Computed values

When aluminum-site erbium (Er(Al)) in tetragonal InAlP2 (P-4m2) is calculated with r2SCAN with HSE06 band edges, the single stable charge state of the dopant is 0.00 e.
When silicon-site manganese (Mn(Si)) in sinoite (disilicon dinitride oxide) (charge -1, spin 2, about C1 symmetry, nucleus: Si with 1 O at 1.64 Å and 3 N at 1.68 to 1.74 Å, 3.0 Å from the atom with the most spin) is calculated with HSE06 (remark: the isotropic part lacks core polarization), the eigenvalue of A(²⁹Si) closest to zero is -3.06 MHz, the intermediate-magnitude principal value of the ²⁹Si hyperfine tensor is -3.31 MHz and the ²⁹Si principal hyperfine coupling constant of largest magnitude is -4.99 MHz.